Simulation summary

Within LAK on r²SCAN geometries, an In atom (bonded to 5 O; 3.57 Å from the defect) at an O vacancy holding two H (charge +2; as one H on metal and a hydroxyl; the missing O was bonded to 2 In and 2 Ga; nearest metals Ga at 1.8 Å, Ga at 2.2 Å, In at 2.4 Å, In at 2.5 Å and Zn at 3.5 Å) in In-Ga-Zn oxide (amorphous, 4:2:3 metal atomic ratio) (remark: such values missed their lab check, which had only other elements; a learned potential made the glass) is found to have a quadrupole coupling C_Q of ¹¹⁵In of -159 MHz. An In atom (bonded to 4 O; to 5 O without the defect; 3.24 Å from the defect) at interstitial H (charge +1; as a hydroxyl; nearest metals In at 2.4 Å, Ga at 2.7 Å, In at 2.7 Å, In at 2.8 Å and In at 2.9 Å) in amorphous In-Ga-O with In:Ga = 3:1 was studied in HSE06 on r²SCAN geometries (remark: such values missed their lab check, which had only other elements; a learned potential made the glass; the sign means little, as η is near 1), where its quadrupole coupling C_Q of ¹¹⁵In equals -263 MHz. Within HSE06 on r²SCAN geometries, an In atom (bonded to 4 O and 1 H; to 5 O without the defect; 1.82 Å from the defect) at an O vacancy holding one H (charge +1; as H on metal; the missing O was bonded to 3 In and 1 Zn; nearest metals Zn at 1.9 Å, In at 2.2 Å, In at 2.3 Å, In at 2.7 Å and Zn at 3.6 Å) in In-Ga-Zn oxide (amorphous, 1:1:2 metal atomic ratio) (remark: such values missed their lab check, which had only other elements; a learned potential made the glass; includes a lasting rearrangement of the glass) is found to have a quadrupole coupling C_Q of ¹¹⁵In of 312 MHz. Within LAK on r²SCAN geometries, an In atom (bonded to 6 O; 2.73 Å from the defect) at an O vacancy holding two H (charge +2; as one H on metal and a hydroxyl; the missing O was bonded to 3 In and 1 Zn; nearest metals In at 2.0 Å, In at 2.5 Å, In at 2.6 Å, Zn at 2.6 Å and In at 3.6 Å) in In-Ga-Zn oxide (amorphous, 5:1:3 metal atomic ratio) (remark: such values missed their lab check, which had only other elements; a learned potential made the glass) is found to have a quadrupole coupling C_Q of ¹¹⁵In of -174 MHz.